r²SCAN+rVV10 predicts that Zr on the Ge site (ZrGe) in alpha-GeSe in Pnma has a distance between Zr and its nearest neighbor Se in the +2 charge state of 2.75 Å, an off-center displacement of Zr (charge state +2) of 0.75 Å, a distance between Zr and its nearest neighbor Se in the +1 charge state of 2.72 Å and an off-center displacement of Zr (charge state +1) of 0.52 Å.